Computed values

orthorhombic ZrLu₂CaTe₆ (Fdd2); r²SCAN+rVV10; formation energy of a surface Te vacancy 2.59 eV
trigonal HfMgY₂Te₆ (P3̄1m), element: Te; r²SCAN+rVV10; formation energy of a surface Te vacancy 3.48 eV